r2SCAN+rVV10 predicts that a surface Hf atom (bonded to 6 O, and to N of the adsorbate; 1.8 Å below the adsorbate-free surface's top heavy atom; one of 2 alike) beside the adsorbed product of the step O-Hf(NEtMe)3* + O3 → O-Hf(NEtMe)2(NMeCHMe-OOOH)* (earlier: Hf(NEtMe)4 binds at O-H and loses NEtMe as HNEtMe) on surface-hydroxylated m-HfO2(-111) (2.3 OH_t and 2.3 OH_br per nm²) (adsorbed at an areal density of 0.76/nm²) (remark: the product may have lower forms) has a shortest Hf–O bond of 2.05 angstrom, a Hf-O bond length (max) of 2.28 angstrom and a length of the Hf-N bond to the adsorbed species of 2.47 angstrom.